First-principles data

Task: estimate the rev-vdW-DF2 result for the reaction Al(CH3CH(CH2)CH3)F* → Al(CH3CH(CH2)CH3)* + F* on Al-terminated NiAl(100).
Answer: length of the breaking Al-F bond in the transition state 2.95 Å, abs(ν_imag) at the TS, rigid slab 67 cm-1 and E_ZPE(TS) − E_ZPE(IS) -0.01 eV